First-principles data

With r2SCAN+D4, we obtain for the (0001) surface of TiSeS (space group P-3m1) a workfunction of 5.60 eV. With r²SCAN, we obtain for the (131) surface of UNiSi2 (space group Cmcm) a workfunction of 3.90 eV. With r²SCAN, we obtain for the (001) surface of TaPtSi (space group Pnma) a workfunction of 4.70 eV. With r²SCAN, we obtain for a (10-2)-oriented Pt9Al surface (space group P-1) a workfunction of 5.60 eV.